Calculated properties

We ran DFT-PBEsol on the (11-20) surface of PdAuSnSb (space group P3m1) (8.4 Å film) and found that its near-Fermi-level density of states (DOS, window half-width ≈ 0.2 eV) is 0.452 states/eV per atom.
When IrNiCuAl2Ga (space group I4mm) is calculated with DFT-PBEsol, the E_f is -0.49 eV atom⁻¹.
When ordered Hf1.5Zr0.5Ni2Au (space group Amm2) is calculated with PET-OMat-S (machine-learned potential), the aggregate shear-wave velocity VS is 2.174 km/s and the θD^el is 286.8 K.
We ran DFT-PBEsol on Au substituting for In in corundum-type In2O3 (space group R-3c) (1 in 12) and found that its net spin magnetization integrated over the cell is 1.96 Bohr magnetons and its maximum spin magnetic moment on a single atom is 0.809 Bohr magnetons.
When a neutral Ni vacancy in CaNi3O4 (space group Pm-3n) (32-atom cell) is calculated with DFT (LDA), the near-Fermi-level density of states (DOS, window half-width ≈ 0.4 eV) is 0.621 states/eV per atom, the net spin magnetization integrated over the cell is 0.000 Bohr magnetons and the maximum spin magnetic moment on a single atom is 0.000 Bohr magnetons.
When ScHf2Pt9 (space group P4/mmm) is calculated with DFT-r2SCAN, the near-Fermi-level density of states (DOS, window half-width ≈ 0.4 eV) is 0.343 states/eV per atom.
We ran v2-sregTM on Hf2Nb2WC5 (space group R3m) and found that its near-Fermi-level density of states (DOS, window half-width ≈ 0.4 eV) is 0.286 states/eV per atom.
We ran DFT (LDA) on Na2S2O7 (space group P-1) and found that its computed maximum gap around the Fermi energy is 5.191 eV and its computed HOMO-LUMO gap is 5.191 eV.
When the (101) surface of TiNb2Si2 (space group P4/mbm) (9.2 Å film) is calculated with DFT-r2SCAN, the computed band gap is 0.00 eV.
We ran SCAN0 on ordered Cd0.25Hg0.75Te (space group Pmn21) and found that its computed band gap is 0.85 eV.
When a substitutional titanium impurity at the aluminum site in BiAlO3 (space group P4mm) (on 1 of 8 sublattice sites) is calculated with DFT-r2SCAN, the substitution energy E_sub is 0.62 eV.
When ZrTiSn (space group I4/mmm) is calculated with DFT-HSE06 (remark: doubtful), the maximum spin magnetic moment on a single atom is 0.998 Bohr magnetons.